## InAl2NAs2 (space group Imm2)
DFT (LDA) results
volume: 19.1 Å³/atom

## Ti2Al3 (space group C2/m)
MS-PBEl results
volume: 16.4 Å³/atom

## V2O (space group P-3m1)
DFT-HSE06 results
volume: 10.2 Å³/atom

## TlHPbF6 (space group P1)
SevenNet-0 (machine-learned potential) results
volume: 17.6 Å³/atom